{"compound": "Bi6Te3S5", "space_group": "Cm", "method": "N12", "remark": "doubtful: it includes the strain energy of another functional's geometry", "E_mix (ref. Bi3Te4 and Bi3S4, both R-3m) [meV/atom]": 9.143}
{"compound": "Bi6Te7S", "space_group": "Cm", "method": "DFT (LDA)", "remark": "doubtful: it includes the strain energy of another functional's geometry", "E_mix (ref. Bi3Te4 and Bi3S4, both R-3m) [meV/atom]": 20.74}